DFT results

PBE+D3(BJ) run on Sb2CO5 [Imm2], under 3 GPa pressure finished: calculated minimum direct energy gap = 1.401 eV